Computed values

When a Tc atom occupying an Al lattice site in alpha-alumina (R-3c) (charge 0, spin 1, about C1 symmetry, nucleus: Al with 6 O at 1.85 to 1.98 Å, 3.51 Å from the atom with the most spin) is calculated with r2SCAN on HSE06 geometries (remark: the isotropic part lacks core polarization), the ²⁷Al isotropic hyperfine coupling constant is 6.12 MHz and the ²⁷Al anisotropic hyperfine constant b (A∥ = a + 2b) is 0.78 MHz.

We ran DD-PBE0 on HSE06 geometries on Li on Al's site in wurtzite AlN (P63mc) (charge -1, spin 1/2, about C3v symmetry, nucleus: Al with 4 N at 1.85 to 1.91 Å, 4.92 Å from the atom with the most spin, mean of 3 alike) (remark: the isotropic part lacks core polarization) and found that its ²⁷Al isotropic hyperfine coupling constant is 1.22 MHz and its ²⁷Al anisotropic hyperfine constant b (A∥ = a + 2b) is 0.62 MHz.